Calculated properties

antiferrodistortive SrTiO₃, Cd at the Ti position, total magnetic moment 0 μB for q = 0 and 1 μB for q = -1 by DFT (r2SCAN) (remark: one charge is never the lowest (negative U); depends on the cell's size; may include a distortion of the host itself) => ΔQ in the one-dimensional configuration coordinate diagram (0/-1) 4.86 amu^½ Å, max. atomic displacement, 0/-1 0.70 Å
gaseous AsHMe, name: hydrido(methyl)arsenic by binary-encounter-Bethe (BEB) theory on G0W0 levels//ωB97X-D3(BJ) (remark: not checked against measurements) => total electron ionization cross section at 70 eV 7.96 Å², total electron ionization cross section at 100 eV 7.41 Å², total electron ionization cross section at 200 eV 5.52 Å², total electron ionization cross section at 500 eV 3.08 Å², total electron ionization cross section at 1000 eV 1.83 Å²
(0001)-oriented wurtzite-phase ZnO, surface-hydroxylated to 5.6 bridging OH groups/nm², N atom (in C6H18HfN3; bonded to 2 C and Hf, and to Zn of the surface; one of 2 alike) of the adsorbed product of the step O-H* + Hf(NMe2)4 → O-Hf(NMe2)3* + HNMe2, coverage 0.92 × 10¹⁴ cm⁻² by r2SCAN on r2SCAN+rVV10 geometries (remark: the slab has an unscreened polarization field; the product may have lower forms) => range (max − min) of N 1s shifts over like atoms in the initial-state approximation 0.06 eV
the aqueous cleavage of the Si-O bond of Si(OH)2F-OH by water, 3 further explicit waters, in pure water, associative path by DLPNO-CCSD(T)/CBS//B3LYP-D4 plus ωB97M-V/SMD solvation (remark: this method missed its lab check) => Gibbs free energy of the fourth transition state (Si-O bond cleavage) relative to the separated reactants at 25 °C 37.2 kJ mol⁻¹, relative Gibbs energy of the post-reaction complex (25 °C, separated reactants as zero) 6.7 kJ mol⁻¹
reaction Si₃H₈* → SiH₃SiHSiH₃* + H* on Si-terminated IrSi(011) (axes b < a < c) precovered with 7.6 Si per nm², slab cell with a surface area of 1.57 nm² by rev-vdW-DF2 (remark: this method missed its lab check on clean surfaces' barriers; it binds differently on the clean surface; the clean surface's value is doubtful) => change in transition-state energy from the clean surface, with both energies relative to the gas 0.12 eV
bare α-Al2O3(1-102), ordered monolayer of the sulfonic acid C6H6O3S (R-SO3H → RSO3* + H*, R = phenyl, H* on a surface anion), 4.11 molecules per nm², 2 per cell by optB88-vdW on rev-vdW-DF2 geometries (remark: not checked against measurements) => ΔE_rxn per molecule (vs uncoated surface + gas, negative if favourable) -3.94 eV
TiAl3 (I4/mmm), P migration by the interstitial mechanism, on the way P takes a site of Al and pushes that atom out, at the highest saddle for diffusion in three dimensions, P next to 5 Al and 2 Ti, host Al displaced off the lattice sites by DFT (r2SCAN) => d_min(P-Al) 2.15 Å, d_min(P-Ti) 2.17 Å, distance from P to the nearest ideal Al lattice site (vacant) 1.23 Å, phosphorus hopping distance 2.12 Å
Ni2 Si1 (No. 62), interstitial Ga by optB86b-vdW on r2SCAN geometries (remark: not checked against measurements; it pushes an atom of Si off its site) => solution energy of Ga relative to bulk Ga 3.50 eV
clean InN(10-10), neutral Zn atom on In's site, 1.61 nm² cell by HSE06-D3(BJ)//r2SCAN+rVV10 (remark: r2SCAN+rVV10 missed its lab check; may include the trapping of the dopant's carrier) => surface segregation energy referenced to layer 6, negative if favored -1.67 eV, 6th-to-2nd-layer segregation energy, negative when segregation is favoured -0.57 eV, ΔE_seg from layer 6 to layer 3, negative when the atom prefers layer 3 -0.48 eV, segregation energy from the sixth to the fourth atomic layer, negative if favourable -0.20 eV
amorphous In-Zn-O with In:Zn = 1:3, O atom (bonded to 1 In and 2 Zn at 1.92 to 2.05 Å), quenched structure 7, no defects by LAK on r2SCAN geometries (remark: such values missed their lab check; a learned potential made the glass) => oxygen-17 quadrupolar coupling C_Q 3.35 MHz
β-ZrF₄(100) with one extra ZrF₄ unit, reaction ZrBr* + F* + HBr(g) → ZrBr2* + HF(g) at the added Zr atom (originally bonded to 6 F), 1.54 nm² slab cell by rev-vdW-DF2//r2SCAN+rVV10 (remark: not checked against measurements) => reaction energy of the ligand uptake step 0.38 eV
TS2 structure on the Zn–Te cleavage pathway of Zn(OH)(H₂O)₂-TeH (a molecular model of ZnTe) reacting with HF in water, 3 further explicit waters, etchant at 1 mol/L, a path on which the metal first binds the new group; at this point: Zn-Te breaks by ωB97M-V/SMD//B3LYP-D4 (remark: a structure keeps a stray imaginary mode) => Wiberg bond index of the Zn–Te bond to the leaving group 0.05, IAO partial charge of the central Zn 1.56 e, IAO atomic charge on the departing Te atom -0.79 e
CoSi2 (Fm-3m), added Ge atom, having taken the site of one Co, which it pushed off by RPBE (remark: not checked against measurements; probably only metastable against splitting into two defects) => formation energy above that of the most favorable Ge site, at the Co-rich extreme where the formation energy of a native defect falls to zero 1.46 eV, formation energy above that of the most favorable Ge site, at the Si-rich extreme where the formation energy of a native defect falls to zero 1.15 eV, relative formation energy of Ge (most stable site = 0) at chemical potentials midway between the two limits 1.23 eV
Al1 Rh1 (No. 221), I bound to the Rh vacancy, 8 Al and 6 Rh around I, counting Rh vacancy formation relative to pure Rh, I supplied by HI with loss of H₂ by DFT (r2SCAN) (remark: not checked against measurements) => dissolution energy neglecting zero-point vibrations 8.18 eV, solution energy E_sol including zero-point energy 8.19 eV
•As≡Ga3 dangling bond with an added F, near the interface of HfO₂ on GaAs(110), 0.9 Å beneath interface 1 in GaAs, upper (110) GaAs–HfO₂ interface by hybrid DFT (HSE06) (remark: one site in one model; one charge is only metastable; a lower structure may be missing; the passivant doesn't stay bonded at the defect; the defect moves or rebonds away from this site; this method missed its lab check) => ε(-1/-2) − E_VBM, GaAs -0.21 eV
near-interface V_O for SiO₂ on the polar c-plane faces of 4H-SiC, 2.6 Å into the amorphous SiO2 from interface 2, the C face, (000-1), of 4H-SiC against SiO2, total charge 0, reaction: Si-Si + H2O → Si-OH + H-Si by hybrid DFT (HSE06) (remark: one path at one site in one model; an end point may not be fully relaxed; the reactants have a lower arrangement; not checked against measurements) => ΔE = E_final − E_initial -2.14 eV
amorphous In-Ga-O with In:Ga = 1:2, Ga atom (neighbours O at 1.83, 1.84 and 1.86 Å; nearest metal Ga at 3.11 Å; 2.56 Å from the defect) with the most spin in its sphere at an O vacancy holding one H (charge 0; as H on metal; the missing O was bonded to 3 Ga; nearest metals Ga at 1.6 Å, Ga at 2.2 Å, Ga at 2.6 Å, Ga at 2.8 Å and Ga at 3.1 Å) by HSE06 on r2SCAN geometries (remark: not checked against measurements; a learned potential made the glass; this method's Ga and In couplings were 30 to 70% too small in two measured radicals; the isotropic part lacks core polarization; this form is never the stable one in HSE06) => Fermi contact term of the ⁶⁹Ga nucleus 1362 MHz, smallest-magnitude principal value of the ⁶⁹Ga hyperfine tensor 1304 MHz, intermediate-magnitude ⁶⁹Ga A-tensor principal component 1308 MHz, ⁶⁹Ga hyperfine principal value (largest in magnitude) 1473 MHz
cubic BAs (No. 216), As–H defect pair (As_{B}–Hᵢ), -1 charge state, C_3v configuration by HSE06 at r2SCAN's lattice => length of the H–As bond at the defect center in a supercell of 64 lattice sites with single-k-point sampling 1.593 Å
clean rutile TiO₂(110) surface, C atom (in C2H5; bonded to 3 H and C) of the adsorbed product of the step ZnEt2 → ZnEt* + Et*, coverage 0.87 × 10¹⁴ cm⁻² by r2SCAN ΔSCF on r2SCAN+rVV10 geometries (remark: not checked against measurements; the product may have lower forms) => carbon 1s binding-energy shift relative to gas-phase Zn(C2H5)2 C bonded to 3 H and C -0.45 eV, initial-state part of the C 1s shift (relative to C bonded to 3 H and C in gaseous ZnEt2) 1.01 eV, relaxation (final-state) contribution to the C 1s core-level shift relative to C bonded to 3 H and C in gaseous Zn(C2H5)2 -1.46 eV
C-type Y₂O₃, O–O defect pair (Oᵢ–Oᵢ), charge -1, spin 1/2, about C1 symmetry, nucleus: Y with 7 O at 2.22 to 2.47 Å, 2.31 Å from the atom with the most spin by r2SCAN on HSE06 geometries (remark: this charge is never the stable one) => integrated spin magnetization in the atom's Voronoi volume 0.009 electrons
C₂H₅ on Mo(110) in the presence of preadsorbed Cp (2.3 × 10¹⁴ cm⁻²), slab cell with a surface area of 1.75 nm² by rev-vdW-DF2 (remark: this method missed its lab check on clean surfaces) => formation energy relative to CH₄(g) and H₂(g) 0.52 eV
Ga1 In1 O4 Zn1 (No. 10), Al–vacancy defect pair (Al_{Zn}–Va_{Zn}), ordered cation arrangement, net magnetization 1 μB (q = +2), 0 μB (q = +1) by DD-r2SCAN + one-dimensional multiphonon theory with HSE06 coupling (remark: one charge is never the lowest (negative U); from an extrapolated curve; such values missed their lab check badly, and real capture can be far faster) => direct multiphonon-emission cross section for valence-band hole capture at 300 K, q = +1 2e-18 cm²
HfZrO4 (Pc), Ga on Hf's site next to La on Hf's site, polar orthorhombic phase, Hf and Zr in alternate (001) planes, charge -1, spin 1/2, about C1 symmetry, nucleus: Ga with 4 O at 1.88 to 1.93 Å, part of the defect, 2.81 Å from the atom with the most spin by hybrid DFT (HSE06) (remark: this charge is never the stable one; the isotropic part lacks core polarization) => A_iso(⁶⁹Ga) -39.7 MHz, Ga-69 dipolar hyperfine constant A_dip (A∥ = A_iso + 2A_dip) -0.74 MHz
zinc-blende ZnS (No. 216), Na–vacancy defect pair (Na_{Zn}–Va_{S}), charge -1, atom: S with 3 Zn at 2.28 Å and 1 Na at 2.63 Å, 2.6 Å from the defect by HSE06 ΔSCF on r2SCAN geometries (remark: such values missed their lab check, which had only other elements) => S 2p core-level binding energy shift from the defect-free crystal -0.98 eV
Ga₂O₃ (amorphous), Ga atom (bonded to 5 O; 1.62 Å from the defect) at an O vacancy (charge +2; the missing O was bonded to 3 Ga; nearest metals Ga at 1.6 Å, Ga at 2.1 Å, Ga at 2.2 Å, Ga at 3.1 Å and Ga at 3.3 Å) by HSE06 on r2SCAN geometries (remark: such values missed their lab check; a learned potential made the glass; includes a lasting rearrangement of the glass) => ⁷¹Ga QCC (C_Q) 20.7 MHz
aqueous conversion of [Pd(C2H6NO)(H2O)2]⁺ (square planar, singlet, ligand bound by 1 alcohol O and 1 amine N) to [Pd(C2H7NO)(OH)(H2O)2]⁺ (square planar, singlet, ligand bound by 1 amine N, protonated at alcohol O), balanced by liquid water; ligand, in any protonation state: ethanolamine by ωB97M-V/SMD//B3LYP-D4 with 12 explicit outer waters and a learned potential's vibrations (remark: not checked against measurements; unsure by about 10 kJ/mol) => ΔG⦵ at 25 °C 22.0 kJ mol⁻¹
gas-phase formation of Re(C₂H₅)F₅ and Al(C₂H₅)₂F from ReF₆ and Al(C₂H₅)₃ via ligand exchange by transition-state theory with Eckart tunneling on r2SCAN-D4//ωB97X-D3(BJ) (remark: not checked against measurements; strong spin-orbit coupling is left out) => log₁₀ of the rate coefficient in cm³ molecule⁻¹ s⁻¹ at 100 °C in the high-pressure limit -14.2, log₁₀ of the rate coefficient in cm³ molecule⁻¹ s⁻¹ at 200 °C in the high-pressure limit -14.5, log₁₀ of the rate coefficient in cm³ molecule⁻¹ s⁻¹ at 300 °C in the high-pressure limit -14.7, log₁₀ of the rate coefficient in cm³ molecule⁻¹ s⁻¹ at 400 °C in the high-pressure limit -14.8
InSb (F-43m) at a substitutional Te doping level of 4.5×10²⁰ cm⁻³ (Sb-site dopant fraction x = 3.12%), periodic dopant array, charge state q = 0, cell fixed to the undoped r2SCAN+rVV10 lattice, no SOC by LAK on r2SCAN geometries (remark: the same calculation in HSE06 missed its lab check) => computed doped-minus-undoped band gap difference using the host-like band edges -0.009 eV
bare iridium (111) substrate, band of the symmetric C-H stretch of CH3 bonded to N (5 modes per cell) at the reacting site after the step Hf(NMe2)4 → Hf(NMe2)3* + NMe2*, 1.0 nm² per periodic cell by r2SCAN+rVV10 (remark: such values missed their lab check in r2SCAN+rVV10; the product may have lower forms) => harmonic wave number of the lowest-energy mode in the band 2897 cm⁻¹, highest harmonic frequency in the band 2929 cm⁻¹
Br(ads) on Al₃Ta(110) (Al termination, C precoverage 8.6 nm⁻²), slab cell with a surface area of 1.4 nm² by r2SCAN+rVV10//rev-vdW-DF2 (remark: the same calculation in rev-vdW-DF2 missed its lab check on clean surfaces; the surface itself rearranges; the layer rearranges into a lower form than its reference; the layer has a lower arrangement that the search missed; may include a further rebuilding of the surface) => chemisorption or physisorption energy (negative if bound) -4.15 eV
Co (No. 225), Ti_Co + C_i defect complex, 108-site cell, d_pair = 3.92 Å, 1 host neighbor in common, CN(C–Co) = 6 by DFT (r2SCAN) => d_min(C-Co) 1.85 Å
hydroxylated m-HfO₂(-111) slab with 2.3 singly coordinated and 2.3 bridge-bonded OH groups per nm² of surface, surface O atom (bonded to Hf, and to C of the adsorbate; 0.6 Å above the adsorbate-free surface's top heavy atom) beside intact adsorbed Cr(CO)6, coverage 0.76 × 10¹⁴ cm⁻² by r2SCAN ΔSCF on r2SCAN+rVV10 geometries (remark: its lab check passed, but had no case like this; a bond of the surface opens; less sure, as electrons probably drifted into a level that the hole pulls down) => O 1s binding energy (referenced to the vacuum level of the adsorbate-free surface, calibrated to one measured line) 536.57 eV, O 1s core-level shift with respect to the substrate line 1.37 eV, O 1s core-level shift from the substrate line (final-state part only) 0.56 eV